Calculated properties

Compound	Case	Functional	Remark	Result
amorphous indium-gallium oxide (2:1 In:Ga)	In atom (bonded to 5 O; 2.72 Å from the defect) at an O vacancy with one H 2.8 Å away (charge -1; as H on metal; the missing O was bonded to 2 In and 2 Ga; the metals nearest to the vacant site are In at 1.8 Å, Ga at 1.9 Å, In at 2.2 Å, Ga at 2.5 Å and Ga at 3.6 Å)	HSE06 on r2SCAN geometries	such values missed their lab check, which had only other elements; a learned potential made the glass; metals trap two of the electrons, and in HSE06 such forms are almost never as stable as charge +1; includes a lasting rearrangement of the glass	C_Q(¹¹⁵In) 302 MHz
amorphous indium-zinc oxide (2:1 In:Zn)	In atom (neighbours O at 2.08, 2.11, 2.14, 2.29, 2.38 and 2.53 Å; nearest metal In at 3.15 Å; 2.24 Å from the defect) at an O vacancy (charge +2; the missing O was bonded to 3 In; nearest metals In at 2.0 Å, In at 2.0 Å, In at 2.2 Å, In at 3.4 Å and In at 3.4 Å)	LAK on r2SCAN geometries	such values missed their lab check, which had only other elements; a learned potential made the glass	C_Q(¹¹⁵In) 211 MHz; asymmetry parameter η of the electric field gradient tensor 0.58